First-principles data

Within DFT-r2SCAN, tetragonal TiSiC2 in P-4m2, tetragonal (-1% [110] uniaxial strain) is found to have a unit cell dimension a of 3.185 angstrom, a c of 4.626 angstrom, a volumetric mass density of 3.539 g/cm³, an average nearest-neighbor distance of 1.940 angstrom, a minimum first-shell coordination distance d_min of Ti of 2.028 angstrom and a maximum first-shell Ti–neighbour separation r_max of 2.028 angstrom. Within PBEsol+SOC, orthorhombic MnCd3O4 in Pmmm, orthorhombic (remark: not the ground state) is found to have a N(E) within ~0.2 eV of EF of 0.148 states/eV per atom, a largest local spin magnetic moment μ_spin of 4.378 Bohr magnetons and a maximum absolute site-resolved orbital moment m_orb of 0.002 Bohr magnetons. Within rMS-RPBEl, orthorhombic Zr4IrCu in Cmmm, orthorhombic is found to have a N(E) within ~0.2 eV of EF of 0.537 states/eV per atom. rhombohedral CaNi2Al in R-3m, rhombohedral was studied in DFT-PBEsol, where its ρ(300 K) equals 10.6 μΩ·cm.